According to r2SCAN+SOC, zinc tungsten oxide (P2/c) ([010] axis strained uniaxially by +1%) has an elastic strain energy of 0.489 meV per atom and a uniaxial normal stress (compression negative) of 1.410 GPa. According to MACE-MPA-0 (machine-learned potential), In2Al4P3Sb3 (P3m1) (-3% biaxial strain parallel to (11-20)) has an elastic strain energy of 16.59 meV per atom and a mean in-plane stress (negative in compression) of -3.361 GPa. At the r2SCAN+D4 level, cubic zinc(II) sulfide ([001] axis strained uniaxially by -2%) shows an elastic strain energy of 1.397 meV per atom and a uniaxial normal stress (compression negative) of -1.126 GPa. At the PET-OMat-S (machine-learned potential) level, high-pressure delta-vanadia (+3% biaxial strain parallel to (010)) shows an elastic strain energy of 13.70 meV per atom and a mean in-plane stress (negative in compression) of 6.682 GPa. At the r²SCAN level, Cd3Zn2Te5 (R3m) ([11-20] axis strained uniaxially by +3%) shows an elastic strain energy of 4.029 meV per atom and a uniaxial normal stress (compression negative) of 1.309 GPa. At the HSE level, Al4NAs3 (Amm2) (+2% biaxial strain parallel to (010)) shows an elastic strain energy of 7.949 meV per atom and a mean in-plane stress (negative in compression) of 3.255 GPa. According to r²SCAN, BaCu2O2 (I41/amd) (shear strain of +3% between the [100] and [001] directions) has an elastic strain energy of 0.860 meV per atom and a shear stress τ of 0.559 GPa. At the SCAN+rVV10 level, Au2HgSiS3Te (Cm) (+2.25% biaxial strain parallel to (001)) shows an elastic strain energy of 1.718 meV per atom and a mean in-plane stress (negative in compression) of 0.334 GPa.